Calculated properties

compound & case & functional & remark & energy with respect to 0.75 rock-salt MgO + 0.25 wurtzite BeO [meV per formula unit] \\
\hline
superlattice of alternating (110) layers of rock-salt MgO and BeO & alternating 3 and 1 cation planes, zero stress & DFT-PBEsol & not checked against measurements & 250.0 \\